Computed values

NbPt7 (No. 12) by r²SCAN -> cell volume per atom 15.5 Å³ per atom
In3Ga2Sn3 (P-1), 119Sn Mössbauer spectrum by r²SCAN -> average Mössbauer isomer shift (IS) referenced to CaSnO3 or SnO2 2.58 mm/s